Computed values

- Ta2MoTe6 (C2/m): r2SCAN+rVV10 mean Bader charge (Ta) 1.32 e, mean Bader charge (Mo) 0.53 e, mean Bader charge (Te) -0.53 e
- Na2RaFeV2O8 (C2/m): hybrid DFT (HSE06) sizes of the largest moments within atomic spheres (Fe) 3.47 μB